Computed values

Al3Ga2InP6 (P-4m2, #115)
functional: PET-OMAD-S (machine-learned potential)
lowest zone-centre optic mode frequency (negative when imaginary): 55.95 cm-1
average lattice thermal conductivity at 300 K: 26.64 W/(m K)
κ_L perpendicular to c at 300 K: 31.08 W/(m K)
c-axis lattice thermal conductivity at 300 K: 17.75 W/(m K)
average lattice thermal conductivity of the isotopically pure crystal at 300 K: 26.94 W/(m K)